Simulation summary

MgTi2O4 (Fd-3m) by DFT-PBE -> DOS within ~0.4 eV of EF 0.560 states/eV per atom, spin polarization near the Fermi level 17.83 %, maximum atom-resolved spin moment 0.283 Bohr magnetons
Ti6AlSiC4 (P-6m2) by AM05 -> DOS within ~0.4 eV of EF 0.315 states/eV per atom
Sn7Si5 (P3m1) by revPBE -> DOS within ~0.4 eV of EF 0.117 states/eV per atom
Co3N4 (Fd-3m), fixed Co3O4 cell by DFT-r2SCAN (remark: doubtful) -> DOS within ~0.4 eV of EF 0.753 states/eV per atom
NbWMo2Se8 (P-6m2), -0.75% [1-100] uniaxial strain by rev-vdW-DF2 -> DOS within ~0.4 eV of EF 0.256 states/eV per atom
La2NiIn5Ga5 (I-4m2), -0.8% biaxial strain in the (001) plane by DFT-r2SCAN -> DOS within ~0.4 eV of EF 0.334 states/eV per atom
tetragonal Tl-2201 by vdW-DF-C09 (remark: doubtful) -> DOS within ~0.4 eV of EF 0.159 states/eV per atom
HfZrMo2O8 (C222) by DFT-PBE -> DOS within ~0.4 eV of EF 0.342 states/eV per atom, spin polarization near the Fermi level 73.63 %, maximum atom-resolved spin moment 1.412 Bohr magnetons
VReS2Se2 (P3m1), on the lattice of MoReS2Se2 by PBE+D3(BJ) -> DOS within ~0.4 eV of EF 0.651 states/eV per atom, spin polarization near the Fermi level -8.09 %, maximum atom-resolved spin moment 0.562 Bohr magnetons
tungsten trisulfide (P6/mmm) by DFT-PBE -> DOS within ~0.4 eV of EF 0.544 states/eV per atom, G_Hill 41.75 GPa, VRH-averaged elastic modulus E 105.5 GPa, elastic constant C11 155.4 GPa, elastic constant C12 36.66 GPa, elastic constant C13 21.22 GPa
Hf4Zr2NbN7 (C2/m), +1.5% uniaxial strain along [001] by DFT-PBE -> DOS within ~0.4 eV of EF 0.334 states/eV per atom, E_strain 2.348 meV per atom, uniaxial stress (tension positive) 4.440 GPa
Hf3Ti2Ga3 (P6_3/mcm), +1.6% biaxial strain parallel to (0001), zero out-of-plane strain by DFT-PBEsol (remark: doubtful) -> DOS within ~0.4 eV of EF 0.912 states/eV per atom, spin polarization near the Fermi level -4.04 %